Simulation summary

- intermetallic CeUNi2Al (Cmmm): DFT-r2SCAN (remark: the magnetic order is undecided) magnetic moment 0.46 μB per atom
- CuPt5O8 (P-4m2): DFT-PBEsol magnetic moment 0.00 μB per atom
- KNa4F5 (potassium sodium fluoride) (C2/m): r2SCAN+U magnetic moment 0.00 μB per atom
- Ba2Mn2Sb2O (P63/mmc): DFT-r2SCAN magnetic moment 0.00 μB per atom
- W2Fe3Co (P63/mmc): DFT-PBEsol magnetic moment 0.52 μB per atom
- calcia (I-43m): DFT-r2SCAN magnetic moment 0.00 μB per atom
- A15 niobium stannide (Pm-3n): DFT-PBE magnetic moment 0.00 μB per atom
- CdVI4 (Cm): DFT-PBEsol (remark: the magnetic order is undecided) magnetic moment 0.50 μB per atom
- Na3TaSe4 (I-43m): DFT-r2SCAN magnetic moment 0.00 μB per atom
- KNaMg2F6 (potassium sodium magnesium fluoride) (Fm-3m): DFT-HSE06 magnetic moment 0.00 μB per atom
- SiPNH6 (P-1): r2SCAN+D4 magnetic moment 0.00 μB per atom
- LaRh3Si2 (lanthanum rhodium silicide) (P6/mmm): DFT-PBE magnetic moment 0.00 μB per atom